DFT results

| Compound | Space group | System | Theory | Result |
|---|---|---|---|---|
| Fr2PdF5 | P4/mmm | - | r²SCAN shifted to the HSE06 gap | Abbe number Vd 4.3 |
| marcasite-type FeSe2 | - | V_Se defect | hybrid DFT (HSE06) | (-1/-2) thermodynamic transition level above the valence band edge 1.25 eV; (-1/-2) thermodynamic transition level below the conduction band edge 0.34 eV |